First-principles data

Within r2SCAN on r2SCAN+rVV10 geometries, a surface O atom (bonded to Hf, and to W of the adsorbate; 0.9 Å below the adsorbate-free surface's top heavy atom) beside intact adsorbed WF6 on HfO2 (amorphous, 6.7 surface OH per nm²) (at a coverage of 0.84/nm²) (remark: one small patch, and a learned potential made the glass; partly dissociated, with a bond stretched by over 18%; a bond of the surface opens) is found to have a Bader charge of O (ground state) of -0.97 e and a Bader charge of O (with the core hole, counting its charge) of -0.62 e.
Within r2SCAN on r2SCAN+rVV10 geometries, a surface O atom (bonded to H and Si, and to Y of the adsorbate; 0.1 Å above the adsorbate-free surface's top heavy atom) beside intact adsorbed Y(MeCp)3 on α-cristobalite SiO2(101) slab with single (Q3) silanols at a coverage of 4.9 nm⁻² (at a coverage of 0.61/nm²) is found to have a Bader charge of O (ground state) of -1.50 e and a Bader charge of O (with the core hole, counting its charge) of -0.92 e.
Within DFT (r2SCAN), the carbon-vacancy pair (C_{O}–Vac_{O}) in monoclinic ZrO2 (O site (4 × Zr, 2.15–2.27 Å), q = -2) is found to have a Bader charge of O (one atom 2.9 Å from the defect's centre, the higher in value of 2 sorts there) of -1.29 e, a Bader charge of O (mean over 2 atoms 3.0 Å from the defect's centre) of -1.37 e, a Bader charge of O (one atom 3.2 Å from the defect's centre) of -1.35 e, a Bader charge of Zr (one atom 3.2 Å from the defect's centre) of 2.52 e, a Bader charge of Zr (one atom 3.3 Å from the defect's centre) of 2.45 e and a Bader charge of O (one atom 3.3 Å from the defect's centre) of -1.31 e.
Within r2SCAN on r2SCAN+rVV10 geometries, a surface O atom (bonded to H and In, and to Al of the adsorbate; donating an H bond to O; 2.0 Å below the adsorbate-free surface's top heavy atom) beside the adsorbed product of the step O-H* + O-AlMe2* → (O)2AlMe* + CH4 (earlier: AlMe3 monomer binds at O-H and loses Me as CH4) on InGaZnO4 (amorphous, 6.9 surface OH per nm²) (at a coverage of 0.86/nm²) (remark: one small patch, and a learned potential made the glass; the surface is metastable, as it has a lower form; the product may have lower forms) is found to have a Bader charge of O (ground state) of -1.48 e and a Bader charge of O (with the core hole, counting its charge) of -0.95 e.
A surface O atom (bonded to 2 Al, and to Zr of the adsorbate; accepting an H bond from O; level with the adsorbate-free surface's top heavy atom) beside the adsorbed product of the step O-H* + ZrCl4 → O-ZrCl3* + HCl on hydroxylated α-Al2O3(0001) surface with 15.3 bridging OH groups per nm² (at a coverage of 0.73/nm²) was studied in r2SCAN on r2SCAN+rVV10 geometries (remark: the product may have lower forms), where its Bader charge of O (ground state) equals -1.45 e and its Bader charge of O (with the core hole, counting its charge) equals -0.87 e.